Calculated properties

Compound  Space group  Case  Method  Remark  net magnetization [Bohr magnetons per atom]
rhombohedral V2CrGaO6  R3, No. 146  -  mBEEF  -  0.10
orthorhombic Fe3Cu  Cmcm, No. 63  -  HSE06  -  2.12
tetragonal NdScAs  I4/mmm, No. 139  -  HSE06  -  1.62
trigonal VZrS2Se2  P-3m1, No. 164  under 1 GPa pressure  HSE06  -  0.17
cubic titanium monoxide  F-43m, No. 216  -  HSE06  -  0.08
W2FeB2  P4/mbm  +1.5% uniaxial strain along [001]  PBEsol+SOC  -  0.33
orthorhombic Sr2Ni3O5  Cmmm, No. 65  -  GGA-PBEsol  -  0.10
Mn2Pt5Co  P3m1  +1.5% biaxial strain in the (0001) plane  GGA-PBEsol  -  1.22
orthorhombic Fe3Au5  Cmmm, No. 65  -  GGA-PBEsol  -  1.11
Fe2Pt2PdMn2Ni  C2/m  -  r²SCAN  -  2.05
VCrPt6  P4/mmm  +1.5% biaxial strain in the (001) plane  BEEF-vdW  -  0.50
Co7RuNi2  P3m1  -  GGA-PBEsol  -  1.19
tetragonal Pu2Pd2In  P4/mbm, No. 127  -  r²SCAN  not the ground state  2.16
BaCrV2O8  P-3m1  on the lattice of BaMoV2O8  GGA-PBEsol  -  0.17
trigonal VSn2PtSe8  P3m1, No. 156  -  r²SCAN+rVV10  -  0.10
trigonal VSnS3Se  P3m1, No. 156  -  rVV10  -  0.18
BaMn2Ge2  I4/mmm  spins alternating (110) planes  rVV10  -  0.00
hexagonal CaCo3CuB  P6/mmm, No. 191  -  rMS-RPBEl  -  0.45
monoclinic Fe3Pd  P2/m, No. 10  -  PBEsol+SOC  -  2.10
cubic NbCo2Pb  Fm-3m, No. 225  -  r²SCAN  -  0.75
CeZnPO  R-3m  -0.75% biaxial strain in the (10-10) plane  PBEsol+SOC  -  0.24
monoclinic NiVO4  P2/c, No. 13  in the FeVO4 lattice  GGA-PBEsol  -  0.17
cubic TiFeCo4  F-43m, No. 216  -  r²SCAN  doubtful  1.42
hexagonal U2Fe3Sn  P6_3/mmc, No. 194  -  LDA  doubtful  0.30